{"formula": "uncovered (111) face of rhodium", "case": "surface Rh atom (bonded to 9 Rh, and to Si of the adsorbate; level with the adsorbate-free surface's top heavy atom; one of 2 alike) beside the adsorbed product of the step SiH2Cl* → SiH2* + Cl* (earlier: SiH2Cl2 dissociates at its bond to Cl), θ = 1.01 nm⁻²", "xc": "r²SCAN ΔSCF on r²SCAN+rVV10 geometries", "remark": "its lab check passed, but had no case like this; the product may have lower forms", "Rh 3d5/2 binding energy (referenced to the Fermi level, calibrated to one measured line) [eV]": 306.90, "Rh 3d5/2 binding energy shift relative to the substrate peak [eV]": -0.32, "initial-state component of the Rh 3d5/2 binding energy shift with respect to the substrate line [eV]": -0.52, "ΔBE_final(Rh 3d5/2) vs. substrate peak [eV]": 0.20}